{"formula": "Zn₃STe₂", "sg": "#9", "xc": "PET-OMAD-S (machine-learned potential)", "formation energy per atom [eV atom⁻¹]": -0.51}
{"formula": "InC₃O₆H₃", "sg": "#160", "xc": "DFT (PBEsol)", "formation energy per atom [eV atom⁻¹]": -1.00}
{"formula": "L12 Cu₃Al", "xc": "DFT (r2SCAN)", "formation energy per atom [eV atom⁻¹]": -0.19, "measured": "Cu3Al (phase not stated): formation enthalpy = -16.8 kcal/mol, or -0.182 eV/atom (298 K)"}
{"formula": "Ga₂AlPAs₂", "sg": "#44", "xc": "optB88-vdW", "remark": "doubtful: it includes the strain energy of another functional's geometry", "formation energy per atom [eV atom⁻¹]": -0.46}
{"formula": "Ca₄MgSe₅", "sg": "#166", "xc": "revTPSS", "remark": "doubtful: it includes the strain energy of another functional's geometry", "formation energy per atom [eV atom⁻¹]": -1.99}
{"formula": "Ru2CuPtO8", "sg": "Immm", "xc": "OFR2", "formation energy per atom [eV atom⁻¹]": -0.90}
{"formula": "SnWS2Te2", "sg": "P3m1", "xc": "r2SCAN+rVV10", "formation energy per atom [eV atom⁻¹]": -0.23}
{"formula": "ZrSi₃C₄", "sg": "#115", "xc": "mBEEF", "formation energy per atom [eV atom⁻¹]": -0.16}
{"formula": "Co3Al2", "sg": "R-3m", "xc": "r2SCAN+rVV10", "formation energy per atom [eV atom⁻¹]": -0.19}
{"formula": "SrIn₂H₂", "sg": "#164", "xc": "DFT (r2SCAN)", "formation energy per atom [eV atom⁻¹]": -0.38}
{"formula": "ordered MgS₀.₈Se₀.₂", "sg": "#139", "xc": "PET-OMAD-S (machine-learned potential)", "formation energy per atom [eV atom⁻¹]": -1.44}
{"formula": "LiFeF₆", "sg": "#149", "xc": "hybrid DFT (HSE06)", "formation energy per atom [eV atom⁻¹]": -2.09}
{"formula": "ZnHfN₂", "sg": "#166", "xc": "DFT (r2SCAN)", "formation energy per atom [eV atom⁻¹]": -1.07}
{"formula": "Ba3BrCl5", "sg": "Amm2", "xc": "optB88-vdW", "formation energy per atom [eV atom⁻¹]": -2.82}
{"formula": "MgScPt", "sg": "#63", "xc": "DFT (LDA)", "remark": "doubtful: it includes the strain energy of another functional's geometry", "formation energy per atom [eV atom⁻¹]": -0.86}
{"formula": "Ba4Te3O", "sg": "Pm-3m", "xc": "hybrid DFT (HSE06)", "formation energy per atom [eV atom⁻¹]": -1.84}
{"formula": "SbSeCl", "sg": "#186", "xc": "r2SCAN+D3(BJ)", "formation energy per atom [eV atom⁻¹]": -0.60}
{"formula": "CaY₃", "sg": "#187", "xc": "hybrid DFT (HSE06)", "remark": "doubtful: it includes the strain energy of another functional's geometry", "formation energy per atom [eV atom⁻¹]": 0.05}
{"formula": "MnGe₄", "sg": "#229", "xc": "MACE-MPA-0 (machine-learned potential)", "formation energy per atom [eV atom⁻¹]": 0.16}
{"formula": "dihafnium silicide", "sg": "#194", "xc": "DFT (LDA)", "formation energy per atom [eV atom⁻¹]": -0.55, "measured": "Hf2Si (I4/mcm): formation enthalpy = -190 kJ/mol (298 K)"}
{"formula": "BaSrTiSeS₃", "sg": "#4", "xc": "hybrid DFT (HSE06)", "formation energy per atom [eV atom⁻¹]": -1.96}
{"formula": "HfHgSe₂", "sg": "#156", "xc": "DFT (PBEsol)", "formation energy per atom [eV atom⁻¹]": -0.94}
{"formula": "Mg2BeHgTe4", "sg": "P-42m", "xc": "hybrid DFT (HSE06)", "formation energy per atom [eV atom⁻¹]": -0.68}
{"formula": "BaCaSn", "sg": "#129", "xc": "hybrid DFT (HSE06)", "remark": "doubtful: it includes the strain energy of another functional's geometry", "formation energy per atom [eV atom⁻¹]": -0.75}
{"formula": "CaAu₃Si", "sg": "#107", "xc": "DFT (PBEsol)", "formation energy per atom [eV atom⁻¹]": -0.53}
{"formula": "LiCa₂PO", "sg": "#123", "xc": "hybrid DFT (HSE06)", "formation energy per atom [eV atom⁻¹]": -1.83}
{"formula": "NbPdGe", "sg": "P-62m", "xc": "DFT (r2SCAN)", "formation energy per atom [eV atom⁻¹]": -0.47}
{"formula": "ZnHgSe2", "sg": "Cm", "xc": "hybrid DFT (HSE06)", "formation energy per atom [eV atom⁻¹]": -0.58}
{"formula": "Pd₅Ag", "sg": "#123", "xc": "hybrid DFT (HSE06)", "formation energy per atom [eV atom⁻¹]": -0.03}
{"formula": "ZnCd₂S₂Se", "sg": "#1", "xc": "DFT (LDA)", "remark": "doubtful: it includes the strain energy of another functional's geometry", "formation energy per atom [eV atom⁻¹]": -0.55}
{"formula": "Li3Zn", "sg": "P-6m2", "xc": "DFT (PBEsol)", "formation energy per atom [eV atom⁻¹]": -0.02}
{"formula": "Al2CO", "sg": "R-3m", "xc": "WC", "remark": "doubtful: it includes the strain energy of another functional's geometry", "formation energy per atom [eV atom⁻¹]": -1.32}